We ran r2SCAN+rVV10 on a neutral Zn monovacancy in ordered Mg0.2Zn0.8S in P3m1, #156 (Zn-rich limit) and found that its defect formation energy is 4.72 eV.
When a neutral Ga monovacancy in copper cadmium gallium selenide (CuCd2GaSe4) in I-42m, #121 (Ga-rich limit) is calculated with r2SCAN+rVV10, the defect formation energy is 3.40 eV.
We ran r2SCAN+rVV10 on a neutral In monovacancy in mercury indium telluride (HgIn4Te3) in P-43m, #215 (In-rich limit) and found that its defect formation energy is 0.62 eV.
When a neutral C vacancy in TaV2C in C2221 (C-rich) is calculated with r2SCAN meta-GGA, the defect formation energy is 2.12 eV.
When a neutral O vacancy in NiGa2O4 in Imma (O-rich) is calculated with r2SCAN+U, the defect formation energy is 5.00 eV.
When a neutral Al monovacancy in zirconium aluminum carbide (Zr4AlC3) in P63/mmc, #194 (Al-rich limit) is calculated with r2SCAN meta-GGA, the defect formation energy is 2.44 eV.
When a neutral Sc monovacancy in bismuth scandium selenide (BiScSe) in P4/nmm, #129 (Sc-rich limit) is calculated with r2SCAN+rVV10, the defect formation energy is 1.62 eV.
When a neutral Cu monovacancy in thallium copper tin telluride (Tl2Cu2SnTe4) in Fmm2, #42 (Cu-rich limit) is calculated with r2SCAN meta-GGA, the defect formation energy is 0.09 eV.
We ran r2SCAN meta-GGA on a neutral O monovacancy in scandium aluminum oxide (Sc3Al5O12) in Ia-3d, #230 (O-rich limit) and found that its defect formation energy is 6.59 eV.
We ran r2SCAN meta-GGA on a neutral Ga vacancy in La2GaTe in Cmcm (Ga-rich) and found that its defect formation energy is 2.26 eV.
When a neutral Ga monovacancy in silver mercury gallium telluride (AgHg2GaTe4) in I-42m, #121 (Ga-rich limit) is calculated with r2SCAN+rVV10, the defect formation energy is 2.26 eV.
We ran r2SCAN meta-GGA on a neutral Bi monovacancy in strontium bismuth telluride (SrBi2Te4) in Pnma, #62 (Bi-rich limit) and found that its defect formation energy is 1.96 eV.
When a neutral N vacancy in LiV2N3 in Cmcm (N-rich) is calculated with r2SCAN meta-GGA, the defect formation energy is 2.06 eV.
When a neutral Ga monovacancy in barium gallium arsenide (BaGa2As2) in P21/c, #14 (Ga-rich limit) is calculated with r2SCAN meta-GGA, the defect formation energy is 2.35 eV.
When a neutral La monovacancy in A-La2O3 (La-rich limit) is calculated with r2SCAN meta-GGA, the defect formation energy is 12.33 eV.
We ran r2SCAN meta-GGA on a neutral Gd monovacancy in BaSrGdBiO6 in P-1, #2 (Gd-rich limit) and found that its defect formation energy is 12.45 eV.
We ran HSE06 hybrid DFT on a neutral O monovacancy in BaGe4O9 in P321, #150 (O-rich limit) and found that its defect formation energy is 3.47 eV.
We ran r2SCAN meta-GGA on a neutral N monovacancy in Hf6C2N3 in P-31m, #162 (N-rich limit) and found that its defect formation energy is 2.90 eV.
When a neutral Ag monovacancy in Ag2MgGeTe4 in I-42m, #121 (Ag-rich limit) is calculated with r2SCAN meta-GGA, the defect formation energy is 0.41 eV.
We ran r2SCAN meta-GGA on a neutral W monovacancy in cubic Na2WO4 (W-rich limit) and found that its defect formation energy is 13.83 eV.
When a neutral Se vacancy in Dy4Se7 in Pc (Se-rich) is calculated with r2SCAN meta-GGA, the defect formation energy is -0.29 eV.
When a neutral O vacancy in Mg2NiIrO6 in R3 (O-rich) is calculated with r2SCAN meta-GGA, the defect formation energy is 3.16 eV.
When a neutral N vacancy in La3AuN in Pnma (N-rich) is calculated with r2SCAN+rVV10, the defect formation energy is 3.73 eV.
When a neutral N vacancy in Mo3Pt2N in P4132 (N-rich) is calculated with r2SCAN meta-GGA, the defect formation energy is 2.64 eV.